Computed values

HSE06 gives monoclinic Fe2Co3Al (space group C2/m, monoclinic) a calculated band gap of 0.00 eV. PBEsol predicts that Sr2PtCd3Ga4 (space group P-4m2) (on the lattice of Sr2PtZn3Ga4) has a calculated band gap of 0.00 eV. GLLB-SC gives MgGeAs2 (space group I-42d) (-1.2% biaxial strain in the (100) plane) a calculated band gap of 1.69 eV. HSE06 gives rhombohedral Pb5S3SeTe (space group R3m, rhombohedral) a calculated band gap of 0.89 eV.